Computed values

When CaMgP2Te3Se3 (P1) is calculated with r2SCAN+D3(BJ), the mixing energy relative to CaMgP<sub>2</sub>Se<sub>6</sub> and CaMgP<sub>2</sub>Te<sub>6</sub> in the R3 structure is 8.876 meV atom⁻¹.